First-principles data

| Formula | Space group | Case | Theory | Result |
|---|---|---|---|---|
| HfZrNi4B4 | Cmmm | - | HSE06 | density of states within about 0.4 eV of the Fermi level 0.355 states/eV per atom; highest zone-centre vibration of the computed cell 699.3 cm⁻¹ |
| IrNiCu4 | P4/mmm | - | r²SCAN+rVV10 | density of states within about 0.4 eV of the Fermi level 0.779 states/eV per atom |
| Mo1 Ta10 W1 | C2/m | - | r2SCAN | density of states within about 0.4 eV of the Fermi level 1.087 states/eV per atom; highest zone-centre vibration of the computed cell 203.8 cm⁻¹; energy of mixing from Ta5Mo and Ta5W in the P2/m structure 0.118 meV/atom |
| CdHgSnGeAs4 | I-4 | - | LDA | density of states within about 0.4 eV of the Fermi level 0.173 states/eV per atom; highest zone-centre vibration of the computed cell 258.8 cm⁻¹; energy of mixing from Cd2SnGeAs4 and Hg2SnGeAs4 in the I-42m structure 0.472 meV/atom |
| MnPt4 | I4/m | - | PBEsol | density of states within about 0.4 eV of the Fermi level 1.198 states/eV per atom; spin polarisation near the Fermi level 9.89 %; highest zone-centre vibration of the computed cell 200.9 cm⁻¹; largest spin moment on one atom 3.696 μB |
| As2 Bi6 La3 Sb1 | C2/m | +1% biaxial strain in the (010) plane | HSE06 | density of states within about 0.4 eV of the Fermi level 0.486 states/eV per atom; energy relative to the unstrained cell 2.057 meV/atom; mean in-plane stress, positive in tension 1.135 GPa |
| Hf3TiPd2 | P4mm | - | PBEsol | density of states within about 0.4 eV of the Fermi level 0.697 states/eV per atom |
| Cu2VTe4 | P-42m | - | r2SCAN | density of states within about 0.4 eV of the Fermi level 0.644 states/eV per atom |
| BaTiRhP2 | F222 | - | HSE12 | density of states within about 0.4 eV of the Fermi level 0.274 states/eV per atom |
| Sr2CaPt3Si6 | C2/m | - | AM05 | density of states within about 0.4 eV of the Fermi level 0.321 states/eV per atom |
| Sn7Ge3PbSi | P3m1 | - | PBEsol | density of states within about 0.4 eV of the Fermi level 0.111 states/eV per atom |
| Mn2 S6 Ta1 | C2/m | - | PBEsol | density of states within about 0.4 eV of the Fermi level 0.402 states/eV per atom; spin polarisation near the Fermi level -56.54 %; largest spin moment on one atom 2.796 μB |